Computed values

TaBiSrBaO₆ (#8) was studied in r²SCAN (remark: doubtful: the cell and its end members may not have kept one structure), where its Ba₂BiTaO₆–Sr₂BiTaO₆ mixing energy (C2/m endmembers as reference) equals 5.604 meV atom⁻¹.